Simulation summary

DFT (PBEsol) run on W3MnB4 [Imm2] finished: mean atomic volume = 9.8 Å3/atom